Computed values

When the reaction Cu(P(CH3)3)Cp(g) + 1/2 CH3CH(CH3)OH(g) → Cu(s) + CpH(g) + P(CH3)3(g) + 1/2 CH3C(CH3)O(g) is calculated with ωB97M-V with measured sublimation enthalpies (remark: this method missed its lab check), the reaction enthalpy ΔH at T = 298 K is 0.06 eV. When the reaction Ru(cymene)(chd)(g) + 5/2 (CH3)3CNH2(g) → Ru(s) + 47/4 C2H4(g) + 5/2 HCN(g) (chd: 1,3-cyclohexadiene, cymene: p-cymene) is calculated with ωB97M(2) with measured sublimation enthalpies (remark: the same calculation in ωB97M-V missed its lab check), the reaction enthalpy ΔH at T = 298 K is 12.63 eV. When the reaction Mo(CH2CHCH2)Cp(CO)2(g) + 23/3 O3(g) → Mo(s) + 10 CO2(g) + 5 H2O(g) is calculated with CCSD(T) with measured sublimation enthalpies, the reaction enthalpy ΔH at T = 298 K is -63.57 eV. We ran ωB97M-V with measured sublimation enthalpies and rev-vdW-DF2's formation energy of the solid on the reaction Ni(EtCp)2(g) + 2 SiH4(g) → NiSi2(s) + 2 cyclo[C(CHCH3)CHCHCHCH](g) + 5 H2(g) (remark: this method missed its lab check) and found that its reaction enthalpy ΔH at T = 298 K is 0.21 eV. When the reaction of TiI4(g) with 6 SiH3Cl(g) to give TiSi2(s), SiI4(g), 3 SiH2Cl2(g) and 6 H2(g) is calculated with CCSD(T) with measured sublimation enthalpies and rev-vdW-DF2's formation energy of the solid, the reaction enthalpy ΔH at T = 298 K is -1.02 eV. We ran ωB97M(2) with measured sublimation enthalpies on the reaction W(C6H6)2(g) + 15 O3(g) → W(s) + C6H6(g) + 6 CO2(g) + 15 O2(g) + 3 H2O(g) (remark: the same calculation in ωB97M-V missed its lab check) and found that its reaction enthalpy ΔH at T = 298 K is -61.78 eV. We ran ωB97M(2) with measured sublimation enthalpies on the reaction Ir(hfac)(CO)2(g) + chd(g) → Ir(s) + 7/6 C6H6(g) + 2 CF3CHO(g) + 2 CO(g) (chd: 1,3-cyclohexadiene, hfac: hexafluoroacetylacetonate) (remark: the same calculation in ωB97M-V missed its lab check) and found that its reaction enthalpy ΔH at T = 298 K is 1.67 eV. When the reaction 5 Ti(CH3)2Cp2(g) + 6 Si2Cl6(g) + 20 H2(g) → Ti5Si3(s) + 9 SiCl4(g) + 30 C2H4(g) is calculated with ωB97M(2) with measured sublimation enthalpies and rev-vdW-DF2's formation energy of the solid (remark: the same calculation in ωB97M-V missed its lab check), the reaction enthalpy ΔH at T = 298 K is 6.14 eV. When the overall reaction MoO2Cl2(g) + Si2Cl6(g) + 6H2(g) = MoSi2(s) + 8HCl(g) + 2H2O(g) is calculated with CCSD(T) with measured sublimation enthalpies and rev-vdW-DF2's formation energy of the solid, the reaction enthalpy ΔH at T = 298 K is 1.92 eV. We ran ωB97M(2) with measured sublimation enthalpies and rev-vdW-DF2's formation energy of the solid on the reaction Co(acac)2(g) + 2 SiH3CH3(g) → CoSi2(s) + 2 CH3CCH(g) + C2H4(g) + 2 HCHO(g) + 2 CO(g) + 5 H2(g) (acac: acetylacetonate) (remark: the same calculation in ωB97M-V missed its lab check) and found that its reaction enthalpy ΔH at T = 298 K is 7.37 eV. When the reaction Cu(P(CH3)3)(acac)(g) + [AlCl3]2(g) + 2 H2(g) → CuAl(s) + Al(acac)Cl2(g) + P(CH3)3(g) + 4 HCl(g) (acac: acetylacetonate) is calculated with ωB97M(2) with measured sublimation enthalpies and rev-vdW-DF2's formation energy of the solid (remark: the same calculation in ωB97M-V missed its lab check), the reaction enthalpy ΔH at T = 298 K is 2.75 eV. We ran CCSD(T) with measured sublimation enthalpies and rev-vdW-DF2's formation energy of the solid on the reaction ScCp3(g) + 3 AlH3(N(CH3)3)(g) → Al3Sc(s) + 3 CpH(g) + 3 N(CH3)3(g) + 3 H2(g) and found that its reaction enthalpy ΔH at T = 298 K is 2.10 eV. When the reaction 7 AlH3(N(CH3)3)(g) + 3 [CuI]3(g) → Cu9Al4(s) + 3 AlI3(g) + 7 N(CH3)3(g) + 21/2 H2(g) is calculated with ωB97M-V with measured sublimation enthalpies and rev-vdW-DF2's formation energy of the solid (remark: this method missed its lab check), the reaction enthalpy ΔH at T = 298 K is -7.27 eV. When the reaction Ni(Me-amd)2(g) + 2 SiH(CH3)3(g) → Ni(s) + 2 [CH3][N]1[SiH]2[N]([CH3])[C]12[CH3](g) + 3 C2H6(g) (Me-amd: N,N'-dimethylacetamidinate) is calculated with ωB97M(2) with measured sublimation enthalpies (remark: the same calculation in ωB97M-V missed its lab check), the reaction enthalpy ΔH at T = 298 K is 2.21 eV.